Computed values

Compound & Symmetry & System & Method & Remark & Result \\
\hline
NiOs2W & P4/mmm & - & r2SCAN & - & volume 13.6 Å³/atom \\
NbTaTiN3 & P3m1 & - & PET-OMat-S (machine-learned potential) & - & energy of formation -1.22 eV/atom \\
SnAgFrCl2F4 & C2 & +0.8% equibiaxial strain in (001) & HSE06 & - & theoretical smallest direct gap 4.387 eV \\
Al3Pt3NbTi & Pmm2 & - & BLYP & - & theoretical band gap 0.00 eV \\
PbI2 & - & sheet, -1% biaxial strain in its plane & PBEsol & - & electron affinity 3.78 eV \\
W7Ta & Immm & - & r2SCAN & - & volume 16.1 Å³/atom \\
Ir2Cr & C2/m & - & PBEsol & without LO-TO splitting & top optical phonon 306 cm-1 \\
Al2InB2Sb4As & Imm2 & - & PBEsol & - & theoretical band gap 0.24 eV \\
Cu8Fe & I4/mmm & - & OFR2 & - & net moment 0.31 μB/atom \\
Hf2Co2Cu & P4/mbm & - & PET-OMat-S (machine-learned potential) & without LO-TO splitting & top optical phonon 245 cm-1 \\
Al3Cu3Ni & R3m & - & MACE-MPA-0 (machine-learned potential) & - & volume 13.3 Å³/atom \\
WCdZnCaO6 & R3 & - & HSE06 & - & reflectance at 589 nm 11.90 %; refractive index at 589 nm 2.053; extinction coefficient at 589 nm 0.000; refractive index at 193 nm 1.672; extinction coefficient at 193 nm 1.159 \\
CoPtO2 delafossite & - & - & PBEsol & - & density of states within about 0.2 eV of the Fermi level 0.176 states/eV per atom; mean Fermi velocity 6.277 10⁵ m/s \\
Al8Pt3Pd & Pm-3m & - & SevenNet-l3i5 (machine-learned potential) & - & volume 17.5 Å³/atom \\
Cu4Pd4La3 & Immm & - & SevenNet-0 (machine-learned potential) & - & shear modulus (Hill average) 15.92 GPa; Young's modulus (Hill average) 44.96 GPa; Poisson's ratio (Hill average) 0.412; longitudinal speed of sound in a polycrystal 3.567 km/s; transverse speed of sound in a polycrystal 1.381 km/s; elastic Debye temperature 172.2 K \\
ordered Sr0.5Ca0.5O & R-3m & - & TASK & - & mean electron mass 0.56 m_e \\
Ru2YAsP & I4mm & - & WC & doubtful: it includes the strain energy of another functional's geometry & energy of formation -0.92 eV/atom \\
LiBGeS4 & I-4 & - & PET-MAD-S 1.6 (machine-learned potential) & - & bulk modulus 45 GPa \\
GaYO3 & P4mm & - & HSE06+D3 & - & density 5.590 g/cm³; mean distance to the nearest neighbour 1.951 Å; lattice constant a 3.600 Å; lattice constant c 4.735 Å; mean distance from the Y site to its 4 nearest neighbours 2.242 Å \\
GaAl3P3As & P3m1 & - & PBEsol & - & volume 21.0 Å³/atom \\
Al2TeO6 & P-31m & - & PBEsol & - & mean electron mass 0.31 m_e \\
Sn3Co2Y3 & C2/m & - & HSE06 & doubtful: it includes the strain energy of another functional's geometry & energy of formation -0.43 eV/atom \\
SnAl2GaIrSc3Ge & Ima2 & - & r2SCAN & - & density of states within about 0.4 eV of the Fermi level 0.310 states/eV per atom \\
C6H8Cl2N2Ni & P2/c & - & HSE06 & - & theoretical smallest direct gap 3.763 eV \\